- CHCHCHC adsorbed on Al/Rh-terminated RhAl(110): rev-vdW-DF2 (remark: this method missed its lab check) formation energy relative to CH4(g) and H2(g) 5.27 eV
- bixbyite In2O3, K interstitial (K_i): r2SCAN with HSE06 band edges + a hydrogenic model with r2SCAN's band mass (remark: a lower state may be missing; the host's gap may be too narrow) donor level (+1/0) above E_v 2.58 eV, donor level (+1/0) below E_c 0.03 eV